We ran r2SCAN + a Boltzmann size-effect model on LiPt7 (Fm-3m) ((111) top surface, current in that plane and perpendicular to [10-1], single crystal with fully diffuse surfaces) (remark: not checked against measurements; its bulk resistivity comes from a calculation that missed its lab check) and found that its resistivity at 295 K for a film thickness of 5 nm is 14.7 micro-ohm cm, its resistivity at 295 K for a film thickness of 10 nm is 13.0 micro-ohm cm and its resistivity at 295 K for a film thickness of 20 nm is 12.1 micro-ohm cm.

We ran r2SCAN-D4//ωB97X-D3(BJ) on the polar dissociation SnH2Cl + e⁻ → Cl⁻ + SnH2⁺ (weakly associated fragments) + e⁻ in the gas phase (remark: not checked against measurements) and found that its thermochemical onset at 0 K is 7.29 eV.